DFT results

## diffusion of the interstitial O along the (111) twin boundary in MnP-type NiSi
r2SCAN results
remark: not checked against measurements; some host atoms leave their sites in the lowest form
segregation energy from the same defect in bulk NiSi (negative if bound): -1.97 eV